Simulation summary

1. PbSnSi₂CGe₃ in Pm, 2:2 superlattice: r²SCAN average bond length from Sn to its 2 closest atoms 2.472 Å, average bond length from Pb to its 2 closest atoms 2.587 Å